Calculated properties

Crystal	Case	Theory	Remark	Result
(111) surface of copper, initially bare, with 6.1 fluorine atoms added per square nanometer	recoil ejection of F from the surface, momentum imparted along the outward normal to the topmost atom, F, held to the surface by 3 F-Cu bonds, 0.66 nm² surface cell at 0 K	r2SCAN	this method missed its lab check on differences between elements' cohesive energies	frozen-atom removal energy (to take neutral F far away with every atom frozen) 4.02 eV
4H-SiC(0001), with one OH on each top Si atom	recoil ejection of Si(OH) from the surface, whole Si(OH) group kicked along the outward surface normal, 3 Si–C bonds to the surface, group's Si atom 2.06 Å below the topmost atom, 0.98 nm² cell, 0 K	HSE06 on r2SCAN geometries	not checked against measurements	frozen-atom removal energy (to take neutral Si(OH) far away with every atom frozen) 10.31 eV
reconstructed bare monoclinic HfO2(001) with O then replaced by S at 0.9 per nm²	recoil ejection of Hf from the surface, Hf given momentum along the outward surface normal, 5 Hf-O and 1 Hf-S bonds to the rest of the surface, Δz = 0.88 Å below the highest atom, 1.06 nm² cell, 0 K	r2SCAN+rVV10 on r2SCAN geometries	not checked against measurements	frozen-atom removal energy (to take neutral Hf far away with every atom frozen) 23.50 eV
(111) surface of aluminum, initially bare, with 3.6 chlorine atoms added per square nanometer	recoil ejection of AlCl from the surface, kick along the outward normal to the group fragment of 1 Al and 1 Cl as a whole with ligands that it shared with its neighbours, which has 8 Al-Al and 1 Cl-Al bonds to the surface and whose Al lies 3.55 Å below the highest atom, 0.83 nm² cell at 0 K	RPBE on r2SCAN geometries	the same calculation in r2SCAN missed its lab check on differences between elements' cohesive energies	frozen-atom removal energy (to take neutral fragment of 1 Al and 1 Cl far away with every atom frozen) 2.72 eV